First-principles data

ThCr2Si2-type Ru2BaAs2, r²SCAN geometry / r²SCAN + Boltzmann transport with a constant mean free path (remark: this method missed its lab check) / ordinary low-field Hall coefficient RH for B ∥ a at 295 K (negative for electrons): 6.30 ×10⁻¹⁰ m³/C / low-field ordinary Hall coeff. (295 K, B ∥ c, n-type negative): -4.24 ×10⁻¹⁰ m³/C / 295 K ordinary Hall coeff. (low field, avg. over directions, − for electrons, + for holes): 2.79 ×10⁻¹⁰ m³/C
NbNiAs2 (Pnma), r2SCAN structure, axes b < a < c / LAK + Boltzmann transport with a constant mean free path (remark: the same calculation in r2SCAN missed its lab check) / ordinary low-field Hall coefficient RH for B ∥ a at 295 K (negative for electrons): 6.33 ×10⁻¹⁰ m³/C / normal Hall coefficient at 295 K (low field along b, negative for n-type conduction): 2.75 ×10⁻¹⁰ m³/C / low-field ordinary Hall coeff. (295 K, B ∥ c, n-type negative): -1.64 ×10⁻¹⁰ m³/C / 295 K ordinary Hall coeff. (low field, avg. over directions, − for electrons, + for holes): 2.48 ×10⁻¹⁰ m³/C
cubic AlLa3 (Pm-3m), r²SCAN geometry / r²SCAN + Boltzmann transport with a constant mean free path (remark: this method missed its lab check; the lattice has imaginary phonons at 295 K in one or more functionals) / ordinary RH (295 K, B → 0): -1.04 ×10⁻¹⁰ m³/C
tetragonal AlPt3 (P4/mbm), r²SCAN geometry / HSE06 + Boltzmann transport with a constant mean free path (remark: the same calculation in r2SCAN missed its lab check; the mean Hall coefficient's sign depends on the scattering that is assumed) / ordinary low-field Hall coefficient RH for B ∥ a at 295 K (negative for electrons): -1.51 ×10⁻¹⁰ m³/C / low-field ordinary Hall coeff. (295 K, B ∥ c, n-type negative): -0.436 ×10⁻¹⁰ m³/C / 295 K ordinary Hall coeff. (low field, avg. over directions, − for electrons, + for holes): -1.15 ×10⁻¹⁰ m³/C
orthorhombic Sn2Li7 (Cmmm), crystal structure from r2SCAN, cell edges c, a, b in order of increasing length / r²SCAN + Boltzmann transport with a constant mean free path (remark: this method missed its lab check; a component's sign depends on the scattering that is assumed; so anisotropic that a polycrystal's value can lie far from the mean) / ordinary low-field Hall coefficient RH for B ∥ a at 295 K (negative for electrons): -7.55 ×10⁻¹⁰ m³/C / normal Hall coefficient at 295 K (low field along b, negative for n-type conduction): -7.61 ×10⁻¹⁰ m³/C / low-field ordinary Hall coeff. (295 K, B ∥ c, n-type negative): -18.3 ×10⁻¹⁰ m³/C / 295 K ordinary Hall coeff. (low field, avg. over directions, − for electrons, + for holes): -11.1 ×10⁻¹⁰ m³/C
hexagonal Cu3Pt9B5 (P-62m), r²SCAN geometry / r²SCAN+SOC + Boltzmann transport with a constant mean free path (remark: the same calculation in r2SCAN missed its lab check; the mean Hall coefficient's sign depends on the scattering that is assumed; so anisotropic that a polycrystal's value can lie far from the mean) / ordinary low-field Hall coefficient RH for B ∥ a at 295 K (negative for electrons): -7.29 ×10⁻¹⁰ m³/C / low-field ordinary Hall coeff. (295 K, B ∥ c, n-type negative): 12.1 ×10⁻¹⁰ m³/C / 295 K ordinary Hall coeff. (low field, avg. over directions, − for electrons, + for holes): -0.833 ×10⁻¹⁰ m³/C
tetragonal Ga8CoLu2 (P4/mmm), r²SCAN geometry / LAK + Boltzmann transport with a constant relaxation time (remark: the same calculation in r2SCAN missed its lab check on Hall coefficients for a constant mean free path; so anisotropic that a polycrystal's value can lie far from the mean) / ordinary low-field Hall coefficient RH for B ∥ a at 295 K (negative for electrons): -0.875 ×10⁻¹⁰ m³/C / low-field ordinary Hall coeff. (295 K, B ∥ c, n-type negative): -3.59 ×10⁻¹⁰ m³/C / 295 K ordinary Hall coeff. (low field, avg. over directions, − for electrons, + for holes): -1.78 ×10⁻¹⁰ m³/C
orthorhombic AgCa (Cmcm), geometry optimized at the r²SCAN level, axis convention a < c < b / r²SCAN + Boltzmann transport with a constant mean free path (remark: this method missed its lab check; a component's sign depends on the scattering that is assumed) / ordinary low-field Hall coefficient RH for B ∥ a at 295 K (negative for electrons): 0.172 ×10⁻¹⁰ m³/C / normal Hall coefficient at 295 K (low field along b, negative for n-type conduction): -0.330 ×10⁻¹⁰ m³/C / low-field ordinary Hall coeff. (295 K, B ∥ c, n-type negative): -1.53 ×10⁻¹⁰ m³/C / 295 K ordinary Hall coeff. (low field, avg. over directions, − for electrons, + for holes): -0.564 ×10⁻¹⁰ m³/C